Simulation summary

## amorphous indium silicon tin oxide (In0.88Si0.06Sn0.06O1.56)
r2SCAN+rVV10 results
remark: a learned potential made the glass
mass per unit volume: 6.590 g/cm³
elastic modulus: 104 GPa
average cation coordination: 5.55
average distance between bonded atoms: 2.133 Å
ΔEf: -1.86 eV/atom

## amorphous silicon boron oxide (Si0.79B0.21O1.895)
r2SCAN+rVV10 results
remark: a learned potential made the glass
mass per unit volume: 2.194 g/cm³
elastic modulus: 52.7 GPa
average cation coordination: 3.77
average distance between bonded atoms: 1.578 Å
ΔEf: -2.88 eV/atom

## amorphous Hf31Al30Ti21Y18 oxide
r2SCAN results
remark: a learned potential made the glass
DC dielectric constant: 18.0

## amorphous Te-Sb-Ge (30 at.% Sb and 15 at.% Ge, balance Te)
r2SCAN+rVV10 results
remark: a learned potential made the glass
mass per unit volume: 5.834 g/cm³
elastic modulus: 24.7 GPa
average coordination number Z: 2.79
average distance between bonded atoms: 2.840 Å
ΔEf: 0.0256 eV/atom

## amorphous Fe-P-Co-Si (25 at.% P, 22 at.% Co and 5 at.% Si, balance Fe)
r2SCAN results
remark: a learned potential made the glass
mass per unit volume: 7.091 g/cm³
average coordination number Z: 11.7
average distance between bonded atoms: 2.516 Å
ΔEf: -0.188 eV/atom

## amorphous AgGaSe2
r2SCAN+rVV10 results
remark: a learned potential made the glass
mass per unit volume: 5.840 g/cm³
elastic modulus: 39.1 GPa
average coordination number Z: 4.16
average distance between bonded atoms: 2.594 Å
ΔEf: -0.419 eV/atom

## amorphous Zr67Ta33 oxide
r2SCAN+rVV10 results
remark: a learned potential made the glass
mass per unit volume: 6.445 g/cm³
elastic modulus: 126 GPa
average cation coordination: 6.29
average distance between bonded atoms: 2.089 Å
ΔEf: -3.43 eV/atom

## amorphous silicon calcium aluminum oxide (Ca/(Si+Ca+Al) = 0.32, Al/(Si+Ca+Al) = 0.12)
r2SCAN results
remark: a learned potential made the glass
DC dielectric constant: 7.25

## amorphous As6Se94
r2SCAN+rVV10 results
remark: a learned potential made the glass
mass per unit volume: 4.212 g/cm³
elastic modulus: 11.6 GPa
average coordination number Z: 2.06
average distance between bonded atoms: 2.367 Å
ΔEf: 0.0780 eV/atom

## amorphous lanthanum strontium zirconium oxide (Sr/(La+Sr+Zr) = 0.36, Zr/(La+Sr+Zr) = 0.24)
r2SCAN results
remark: a learned potential made the glass
DC dielectric constant: 20.8

## amorphous S-As-Ga (29 at.% As and 18 at.% Ga, balance S)
r2SCAN with HSE06's shift results
remark: a learned potential made the glass
refractive index (1550 nm): 2.609

## amorphous Si70Al30 oxynitride with 30% N
r2SCAN with HSE06's shift results
remark: a learned potential made the glass
calculated Tauc gap: 5.60 eV
refractive index (633 nm): 1.701